DFT results

Calculations on an isolated pair of neutral Ar and Pd atoms (lowest electronic state found, relative to the separate atoms) with scalar-relativistic MP2 (remark: not checked against measurements) yield an interaction energy (0.3 Å apart) of 5844.7 eV, an interaction energy (0.35 Å apart) of 4019.9 eV, an interaction energy (0.4 Å apart) of 2797.1 eV, an interaction energy (0.45 Å apart) of 2011.3 eV, an interaction energy (0.5 Å apart) of 1486.0 eV and an interaction energy (0.6 Å apart) of 863.0 eV. Calculations on the Rb–Cs pair (neutral atoms, isolated) (lowest-energy state found, with respect to the isolated atoms) with scalar-relativistic ωB97M-V (remark: not checked against measurements) yield an interaction energy (0.8 Å apart) of 618.7 eV, an interaction energy (0.9 Å apart) of 399.8 eV, an interaction energy (1 Å apart) of 271.5 eV, an interaction energy (1.1 Å apart) of 190.6 eV, an interaction energy (1.2 Å apart) of 136.4 eV and an interaction energy (1.3 Å apart) of 98.23 eV.